[r²SCAN] P at the Σ5 (210)[001] symmetric tilt grain boundary in fcc Ir, substituting on the most compressed Ir site, one solute atom per 0.83 nm² (remark: this method missed its lab check): solute binding energy relative to a substitutional site in bulk Ir, negative if bound = -0.31 eV